DFT results

## KNiO₄Ru in P1̄, no. 2
r2SCAN+U results
density: 4.46 g/cm³
energy above competing phases: 6 meV/atom

## LiRhSi in P6₃/mmc, no. 194
r2SCAN results
magnetic moment: 0.0 μB per atom

## AgNaO₂ in P2₁/c, no. 14
r2SCAN results
formation energy: -0.8 eV per atom

## CuRbTe in P6₃/mmc, no. 194
r2SCAN results
density: 4.95 g/cm³
cohesive energy: 3.00 eV/atom

## CsF₆MgV in Imma, no. 74
r2SCAN+U results
density: 3.85 g/cm³
energy above competing phases: -24 meV/atom

## KLiPdS2 in C2/m
HSE06 results
calculated least direct gap: 2.29 eV

## LuMnPt in P6̄2m, no. 189
r2SCAN results
volume: 19 Å³ per atom

## ClHMgO in P6₃mc, no. 186
PBE results
volume: 13 Å³ per atom